binary-encounter-Bethe (BEB) theory on Hartree-Fock orbitals with an ωB97M-V threshold run on gaseous AlCl(NiPr2), name: chloro(diisopropylamido)aluminium (remark: not checked against measurements) finished: total electron-impact ionization cross section at 50 eV = 22.4 Å², total electron-impact ionization cross section at 70 eV = 23.7 Å², total electron-impact ionization cross section at 100 eV = 22.9 Å², total electron-impact ionization cross section at 200 eV = 18.0 Å², total electron-impact ionization cross section at 500 eV = 10.4 Å², total electron-impact ionization cross section at 1000 eV = 6.29 Å²
r2SCAN on r2SCAN+rVV10 geometries run on clean Mo(110) surface, Mo atom (in Cl3MoO; bonded to O and 3 Cl, and to 3 Mo of the surface) of the adsorbed product of the step MoOCl4 → MoOCl3* + Cl*, coverage 0.89 × 10¹⁴ cm⁻² (remark: the product may have lower forms) finished: Bader charge of Mo (ground state) = 1.30 e, Bader charge of Mo (with the core hole, counting its charge) = 0.93 e, adsorbate's gain of Bader electrons with the core hole (which overstates the charge transfer) = 1.18
r2SCAN run on O vacancy near the interface of HfO₂/SiO₂ on the Si(110) substrate, 0.6 Å into the amorphous SiO2 from interface 2, the first interface of SiO2 with HfO2, at a site bonded to 2 Hf + 1 Si (remark: one site in one model; not converged with the cell's size; the same calculation in HSE06 missed its lab check) finished: effective correlation energy U (charge +1) = -0.82 eV
scalar-relativistic r2SCAN run on pair of neutral As and Au atoms in vacuum, lowest-lying electronic state obtained finished: highest occupied orbital energy (0.8 Å apart) = -6.08 eV, highest occupied orbital energy (0.9 Å apart) = -6.03 eV, highest occupied orbital energy (1 Å apart) = -5.18 eV, highest occupied orbital energy (1.1 Å apart) = -5.55 eV, highest occupied orbital energy (1.2 Å apart) = -5.62 eV, highest occupied orbital energy (1.3 Å apart) = -5.46 eV
r2SCAN run on interstitial oxygen near the interface between amorphous Al₂O₃ and the underlying amorphous InGaZnO₄, z = 2.3 Å into a-InGaZnO₄ (z = 0 at interface 1), nearest bonded atoms 2 O at q = +2, 2 Ga and 1 Zn at q = -2 (remark: one site in one model; includes a wider rearrangement of the stack; the defect moves or rebonds away from this site; the same calculation in HSE06 missed its lab check) finished: effective correlation energy U (charge +1) = -0.20 eV
ωB97M-V//ωB97X-D3(BJ) run on gaseous MoO2(acac)2, name: bis(acetylacetonato)dioxomolybdenum finished: C 2p share of the orbital emptied by vertical ionization = 59 %, O 2p share of the orbital emptied by vertical ionization = 36 %, root-mean-square radius of the orbital emptied by vertical ionization = 1.8 Å
transition-state theory on rev-vdW-DF2//r2SCAN+rVV10 run on amorphous Al₂O₃ surface with an OH density of 7.2 nm⁻², reaction MoCl5 → MoCl4* + Cl* at a full inhibitor layer of butylsilane (bound by SiH3(nBu) + H* → SiC4H11* + H2; 2.7 per nm²), surface cell area 1.11 nm², p = 10 Pa (remark: not checked against measurements; an unconfirmed saddle; one patch of a glass that a learned potential made; the slab has a lower form; with estimated vibrations) finished: log10 of the rate constant of the reaction from the adsorbed state in s⁻¹ (400 °C) = 5.1
optB88-vdW//rev-vdW-DF2 run on SiH2Cl2 adsorbed on Ni/Si-terminated NiSi(111) precovered with 0.6 iPr-dad per nm², 1.54 nm² cell, iPr-dad: 1,4-diisopropyl-1,4-diazabutadiene (remark: the same calculation in rev-vdW-DF2 missed its lab check on clean surfaces; the clean surface's cell may differ in width) finished: change in adsorption energy from the clean surface (positive if weaker) = -0.08 eV
r2SCAN on r2SCAN+rVV10 geometries run on OH-terminated α-cristobalite SiO₂(101) bearing 4.9 single Si–OH groups per square nanometer, Cl atom (in AlClHO; bonded to Al) of the adsorbed product of the step O-AlCl2* + H2O → O-AlCl(OH)* + HCl (earlier: AlCl3 monomer binds at O-H and loses Cl as HCl), coverage 0.61 × 10¹⁴ cm⁻² (remark: the product may have lower forms) finished: Bader charge of Cl (ground state) = -0.81 e, Bader charge of Cl (with the core hole, counting its charge) = 0.04 e, adsorbate's gain of Bader electrons with the core hole (which overstates the charge transfer) = 0.11
r2SCAN+rVV10 run on monoclinic (P21/c) Hf0.5Zr0.5O2 with Y on 6.25% of the cation sites, Ge on 3.12% of the cation sites and compensating vacancies on 1.56% of the O sites, stress-free, one quasi-random Zr15Hf14Y2GeO63 cell finished: effective coordination number of Ge = 4.7, mean bond length of Ge = 1.857 Å, effective coordination number of O = 3.3, mean bond length of O = 2.122 Å
HSE06-D3(BJ)//r2SCAN+rVV10 run on amorphous HfO₂ surface with an OH density of 6.7 nm⁻², reaction O-H* + Hf(MeCp)2Me(OMe) → O-Hf(MeCp)2(OMe)* + CH4 (Hf(MeCp)2Me(OMe) = methoxo(methyl)bis(methylcyclopentadienyl)hafnium) at a full inhibitor layer of butanethiol (bound by BuSH + OH* → C4H9S* + H2O; 3.3 per nm²), in-plane cell area 1.19 nm² (remark: not checked against measurements; a surface atom is drawn up, over an unknown barrier; an unconfirmed saddle; one patch of a glass that a learned potential made) finished: transition-state energy (relative to the separated reactants) = 1.63 eV, activation barrier (from the adsorbed state) = 2.72 eV, shift of the transition-state energy by the inhibitor (inhibited less uninhibited surface, each at its best site) = 2.30 eV
PBE0-D3(BJ)//ωB97X-D3(BJ) run on the gas-phase dissociative ionization e⁻ + MoHF3 → MoF3 + H⁺ + 2 e⁻ (remark: not checked against measurements) finished: thermochemical threshold energy at 0 K = 16.00 eV